Simulation summary

Crystal & System & Method & Remark & Initial-state O 1s binding-energy shift (relative to its element's mean in the defect-free film) [eV] & Initial-state O 1s binding-energy shift (relative to the same atom without the defect) [eV] \\
\hline
amorphous InGaZnO4 of low density (5.24 g/cm³) & O atom (bonded to 3 In; 3.95 Å from the defect) at interstitial H (charge -1; as a hydroxyl; nearest metals Zn at 2.4 Å, Zn at 2.4 Å, Ga at 2.6 Å, In at 2.9 Å and In at 3.5 Å) & DFT-r2SCAN & not checked against measurements; a learned potential made the glass; it may ionize in a larger cell; metals trap two of the electrons, and in HSE06 such forms are almost never as stable as charge +1; without the cell's charged background, about 0.2 eV higher per unit of positive charge; with the core hole its sign may differ & -0.80 & -0.31 \\